DFT results

| crystal | space group | case | theory | remark | ballistic conductance [G₀] | ballistic conductance per cross-sectional area [×10¹⁵ S/m²] | ratio to the bulk's ballistic conductance per area | ratio to the bulk's conductivity (at the same constant relaxation time) |
|---|---|---|---|---|---|---|---|---|
| Pt$_{2}$Al$_{3}$ | P$\bar{3}$m1 | free-standing 1.25 nm diameter [0001] nanowire, 40-atom Al$_{24}$Pt$_{16}$ repeat unit, axial transport at 300 K | r2SCAN | not checked against measurements | 7.11 | 0.449 | 1.40 | 0.704 |